Simulation summary

monoclinic AlIn₆N₂As₅ [Cm] was studied in PET-OMat-S (machine-learned potential), where its B_0 equals 61 GPa.
Within r²SCAN, trigonal ScIn₅N₆ [P31m] (lattice parameters set to In₅AlN₆ values) is found to have a B_0 of 179 GPa.
trigonal PbSi₃Ge₄ [P3m1] was studied in PET-MAD-S 1.6 (machine-learned potential), where its B_0 equals 63 GPa.
Within MACE-MPA-0 (machine-learned potential), monoclinic PdNiFe₂B₄ [Pm] is found to have a B_0 of 232 GPa.